Compound	Space group	Method	d<sub>NN</sub>(Fe–Cl) [Å]	d<sub>NN</sub>(Fe–Br) [Å]
FeBrCl	Cmc21	r2SCAN+U+rVV10	2.50	2.61